Calculated properties

1. La2Pd6BSn [C2/m], neutral Pd vacancy, 30-atom cell: r2SCAN meta-GGA mean outward shift of the defect site's first shell of neighbours -0.103 Å, largest shift of a host atom 0.282 Å
2. hexagonal Au2Ga2Sb(0001) surface [P6_3/mmc], 6.4 Å film: HISS+SOC calculated band gap 0.00 eV